DFT results

r2SCAN gives Sr5V3O13 (space group P6_3/m) a volumetric mass density of 4.07 g/cc, an energy above the convex hull of competing phases of 20 meV per atom and a cohesive energy of the solid of 5.89 eV atom⁻¹.
r2SCAN+rVV10 gives Rh2InSi (space group P4/mmm) a volumetric mass density of 10.01 g/cc, an energy above the convex hull of competing phases of 21 meV per atom, a cohesive energy of the solid of 5.46 eV atom⁻¹ and an electronic density of states at the Fermi level N(EF) of 0.28 per eV per atom.
r2SCAN gives LaAu (space group Pnma) a volumetric mass density of 10.10 g/cc, an energy above the convex hull of competing phases of -73 meV per atom, a cohesive energy of the solid of 4.57 eV atom⁻¹ and an electronic density of states at the Fermi level N(EF) of 0.71 per eV per atom.
r2SCAN+U+rVV10 predicts that PbNi(BO3)2 (space group R-3) has a volumetric mass density of 6.42 g/cc and an energy above the convex hull of competing phases of -7 meV per atom.
r2SCAN predicts that BaRh2B2 (space group I4/mmm) has a volumetric mass density of 6.92 g/cc, an energy above the convex hull of competing phases of -44 meV per atom, a cohesive energy of the solid of 5.62 eV atom⁻¹ and an electronic density of states at the Fermi level N(EF) of 0.22 per eV per atom.
r2SCAN gives Sc2Co5GaB2 (space group P4/mbm) a volumetric mass density of 7.13 g/cc, an energy above the convex hull of competing phases of -33 meV per atom, a cohesive energy of the solid of 5.16 eV atom⁻¹ and an electronic density of states at the Fermi level N(EF) of 0.22 per eV per atom.
r2SCAN gives L12 Cu3Al a volumetric mass density of 7.48 g/cc, an energy above the convex hull of competing phases of 11 meV per atom, a cohesive energy of the solid of 4.01 eV atom⁻¹ and an electronic density of states at the Fermi level N(EF) of 0.28 per eV per atom.
r2SCAN+U gives orthorhombic Gd2TiO5 a volumetric mass density of 6.59 g/cc and an energy above the convex hull of competing phases of -25 meV per atom.